Computed values

PBEsol+DMFT at 600 K with no U on the anions, paramagnetic, at long wavelengths gives Ba3Fe2WO9 (P63/mmc) (double counting: following, bands: pbesol, kelvin: 600, wavelength: 633) a long-wavelength refractive index from DMFT of 2.237.

PBEsol+DMFT at 600 K with no U on the anions, paramagnetic, at long wavelengths gives orthorhombic Ti4Fe2MgCaO12 (Immm, orthorhombic) (double counting: following, bands: pbesol, kelvin: 600, wavelength: 633) a long-wavelength refractive index from DMFT of 2.735.

r²SCAN+DMFT at 600 K with no U on the anions, paramagnetic, at long wavelengths gives monoclinic VZrO4 (P2/c, monoclinic) a long-wavelength refractive index from DMFT of 2.67.

r²SCAN+DMFT at 600 K with no U on the anions, paramagnetic, at long wavelengths predicts that CaMnTe2 (P-4m2) has a long-wavelength refractive index from DMFT of 2.21.

PBEsol+DMFT at 600 K with no U on the anions, paramagnetic, at long wavelengths predicts that triclinic GaFeBi2O6 (P1, triclinic) has a long-wavelength refractive index from DMFT of 2.40.

r²SCAN+DMFT at 600 K with a U on the anions, paramagnetic, at long wavelengths predicts that rhombohedral VAlO3 (R-3, rhombohedral) (double counting: following, bands: r2scan, kelvin: 600, wavelength: 633) has a long-wavelength refractive index from DMFT of 1.85.

r²SCAN+DMFT at 600 K with no U on the anions, paramagnetic, at long wavelengths predicts that Ruddlesden-Popper CoLa2O4 (I4/mmm, tetragonal) has a long-wavelength refractive index from DMFT of 2.31.

r²SCAN+DMFT at 600 K with no U on the anions, paramagnetic, at long wavelengths predicts that NiNb2Te2O10 (P-1) has a long-wavelength refractive index from DMFT of 2.32.

PBEsol+DMFT at 600 K with no U on the anions, paramagnetic, at long wavelengths predicts that tetragonal TiFeSbO6 (P4_2nm, tetragonal) has a long-wavelength refractive index from DMFT of 2.406.

r²SCAN+DMFT at 600 K with no U on the anions, paramagnetic, at long wavelengths gives HfVO4 (C2/m) a long-wavelength refractive index from DMFT of 2.24.

PBEsol+DMFT at 600 K with no U on the anions, paramagnetic, at long wavelengths gives normal spinel ZFO a long-wavelength refractive index from DMFT of 1.961. Experiment gives it a refractive index of 2.36 (franklinite, at 589 nm).

r²SCAN+DMFT at 600 K with U = 11 eV and no U on the anions, paramagnetic, at long wavelengths predicts that pseudobrookite-type cobalt dititanate (u: 11.0, double counting: following, bands: r2scan, kelvin: 600, wavelength: 633) has a long-wavelength refractive index from DMFT of 2.24.